breaking of the Ti-O bond of Ti(OSiH3)2(OH)-OSiH3 by water in aqueous solution (a model cluster for titanium silicate), +3 explicit H2O, pure H2O, hydrolysis by PBE0-D3(BJ)/SMD//B3LYP-D4 (remark: this method missed its lab check; the metal has fewer neighbors than in many solids, so may react far more easily than its film; the metal may hold too few waters; ωB97M-V's barriers on metals are below measured ones; forms with a further bridge, which can be much lower, were left out) → Gibbs energy of activation at 25 °C taken as the largest increase from the reactants or any preceding minimum 51.2 kJ/mol, log10 k (Eyring, per bond, k in s⁻¹, 25 °C, pure water) 3.8
Si-O scission by HF with HCl (aqueous, SiO2 modeled as the cluster Si(OSiH3)(OH)2-OH), 3 additional explicit waters, 1 M preassociated etchant, second alternative path, associative mechanism by r2SCAN-D4/SMD//B3LYP-D4 (remark: this method missed its lab check) → Gibbs energy of activation at 25 °C taken as the largest increase from the reactants or any preceding minimum 55.3 kJ/mol
Si–N bond cleavage by aqueous HF2⁻ in the silicon nitride cluster model SiF3-NHSi(NH2)3, 3 additional explicit water molecules, 1 M etchant, associative pathway, not the lowest path found by ωB97M-V/C-PCM//B3LYP-D4 (remark: this method missed its lab check; ωB97M-V's Si-N barriers are far below those from measured etch rates) → Gibbs energy of activation at 25 °C taken as the largest increase from the reactants or any preceding minimum 65.4 kJ/mol
Ge-Ge bond oxidation of Ge(OH)3-GeH3 (germanium cluster model) by H2O2 with HCl in aqueous solution, 3 further explicit waters, etchant at 1 mol/L, its parts already together, a second alternative to the lowest path found, multistep oxidation by PBE0-D3(BJ)/SMD//B3LYP-D4 (remark: this method missed its lab check; rough, as a constrained structure stands in for a saddle; ωB97M-V's barriers for Ge and SiGe are far above those from measured etch rates) → Gibbs energy of activation at 25 °C taken as the largest increase from the reactants or any preceding minimum 117.7 kJ/mol
H3O⁺-assisted hydrolysis of Al(OH)2(H2O)–AsH2 (a cluster mimicking AlAs) at the Al–As bond in water, hydrolysis reaction, 3 additional explicit waters, etchant concentration 1 mol/L by ωB97M-V/C-PCM//B3LYP-D4 (remark: this method missed its lab check; the metal has fewer neighbors than in many solids, so may react far more easily than its film; the metal may hold too few waters; ωB97M-V's barriers on metals are below measured ones) → Gibbs energy of activation at 25 °C taken as the largest increase from the reactants or any preceding minimum 51.0 kJ/mol, common logarithm of the transition-state theory (TST) rate per bond per second in 1 molar etchant at 25 °C 3.9
wet-etch step in which aqueous HF2⁻ with NH4⁺ cleaves the Ge-Ge bond of Ge(GeH3)2(OH)-GeH3 (cluster model of Ge), 3 additional explicit water molecules, 1 M preassociated etchant, direct pathway without adduct formation by ωB97M-V/C-PCM//B3LYP-D4 (remark: this method missed its lab check; ωB97M-V's barriers for Ge and SiGe are far above those from measured etch rates) → Gibbs energy of activation at 25 °C taken as the largest increase from the reactants or any preceding minimum 140.8 kJ/mol, common logarithm of the transition-state theory (TST) rate per bond per second with 1 molar pre-associated etchant at 25 °C -11.9
Si-Si cleavage by HF2⁻(aq) in silicon modeled as the SiF3-SiF3 cluster, 3 additional explicit H₂O, etchant at 1 mol L⁻¹, associative reaction path by ωB97M-V/C-PCM//B3LYP-D4 (remark: this method missed its lab check) → Gibbs energy of activation at 25 °C taken as the largest increase from the reactants or any preceding minimum 32.9 kJ/mol, common logarithm of the transition-state theory (TST) rate per bond per second in 1 molar etchant at 25 °C 7.0
aqueous cleavage of the Si-O bond of Si(CH3)2-O in the ring Si(CH3)2O(SiH2O) (a cluster model of a low-k organosilicate) by HF with H3O⁺, associative mechanism, 3 additional explicit waters, preformed etchant complex at 1 mol/L by PBE0-D3(BJ)/SMD//B3LYP-D4 (remark: this method missed its lab check) → Gibbs energy of activation at 25 °C taken as the largest increase from the reactants or any preceding minimum 42.0 kJ/mol, common logarithm of the transition-state theory (TST) rate per bond per second with 1 molar pre-associated etchant at 25 °C 5.4
Si–Si bond rupture by HF in an aqueous medium for silicon modeled as SiH3-SiH3, 1 explicit waters beyond the reactants, c(etchant) = 1 mol/L, direct, no adduct by PBE0-D3(BJ)/SMD//B3LYP-D4 (remark: this method missed its lab check; a structure keeps a stray imaginary mode) → Gibbs energy of activation at 25 °C taken as the largest increase from the reactants or any preceding minimum 149.0 kJ/mol, common logarithm of the transition-state theory (TST) rate per bond per second in 1 molar etchant at 25 °C -13.3
cleavage of the Mo-N bond by aqueous F⁻ in the MoO2(OH)-NHMoO2OH cluster model of an oxidized Mo nitride surface, 3 additional explicit waters, etchant concentration 1 mol/L, via initial coordination of the entering group to the metal by ωB97M-V/SMD//B3LYP-D4 (remark: this method missed its lab check; the metal has fewer neighbors than in many solids, so may react far more easily than its film; the metal may hold too few waters; ωB97M-V's barriers on metals are below measured ones; forms with a further bridge, which can be much lower, were left out) → Gibbs energy of activation at 25 °C taken as the largest increase from the reactants or any preceding minimum 27.0 kJ/mol, common logarithm of the transition-state theory (TST) rate per bond per second in 1 molar etchant at 25 °C 8.1
Ga–P oxidation by H2O2(aq) in GaP modeled as the Ga(OH)2(H2O)-PH2 cluster, 2 additional explicit water molecules, 1 M etchant, stepwise oxidation by PBE0-D3(BJ)/SMD//B3LYP-D4 (remark: this method missed its lab check; the metal has fewer neighbors than in many solids, so may react far more easily than its film; the metal may hold too few waters; ωB97M-V's barriers on metals are below measured ones) → Gibbs energy of activation at 25 °C taken as the largest increase from the reactants or any preceding minimum 82.0 kJ/mol, common logarithm of the transition-state theory (TST) rate per bond per second in 1 molar etchant at 25 °C -1.6
aqueous oxidation of the Si-H bond of SiH-H on an edge of a ten-atom cage cut from silicon and capped with H, as on a (100) face (a cluster model of silicon) by H2O2 with F⁻, multi-step oxidation pathway, 3 extra explicit waters, 1 mol L⁻¹ pre-associated etchant by ωB97M-V/SMD//B3LYP-D4 (remark: this method missed its lab check) → Gibbs energy of activation at 25 °C taken as the largest increase from the reactants or any preceding minimum 126.6 kJ/mol, common logarithm of the transition-state theory (TST) rate per bond per second with 1 molar pre-associated etchant at 25 °C -9.4